Calculated properties

We ran HSE on Al_Zn in LaPt4Zn (#65) (1 out of 6) (remark: doubtful: it includes the strain energy of another functional's geometry) and found that its substitution energy E_sub is -1.34 eV.
When neutral S_i in Hf3S5Te3Zr (#156) (48 atoms per supercell) is calculated with rev-vdW-DF2, the density of states N(E) averaged over approximately EF ± 0.4 eV is 0.214 states/eV per atom.
When a neutral Au-on-Sb antisite in Au4In3Sb (I4/mmm) (32-atom cell) is calculated with HSEsol (remark: doubtful), the density of states N(E) averaged over approximately EF ± 0.4 eV is 0.329 states/eV per atom.
When a thin (10-10)-oriented layer of PdPt2Sr6 (≈13-Å-thick layer with the outermost Pt substituted by Ni, indices in the ordered crystal's lattice basis) is calculated with GGA-PBEsol, the electron work function is 2.69 eV.
When HgVO3 (P-1) is calculated with LDA+U, the mean atomic volume is 13.2 Å3/atom.
We ran mTASK on GaInTi4 (#12) and found that its density of states N(E) averaged over approximately EF ± 0.2 eV is 0.555 states/eV per atom.
When Ti2Ni2InSb (I-42d) is calculated with r²SCAN, the enthalpy of formation is -0.55 eV atom⁻¹.
We ran GGA-PBEsol on Mg6S5Se (#21) (remark: doubtful) and found that its harmonic average of the effective mass of holes over crystal directions is 0.652 mₑ.
When the (10-11) surface of Li6UO6 (R-3m) (5.2 Å film) is calculated with GGA-PBEsol, the EA is 2.49 eV.
When Ca6Ge3SiSr2 (#6) is calculated with GGA-PBEsol, the mean atomic volume is 28.4 Å3/atom.
When Pt5AgZn6 (Cmmm) is calculated with r²SCAN, the unit-cell parameter a is 4.030 angstrom, the b is 12.09 angstrom and the unit cell dimension c is 7.065 angstrom.
When a 2D slab of Hf4S4Se3Te is calculated with r²SCAN, the enthalpy of formation is -1.61 eV atom⁻¹.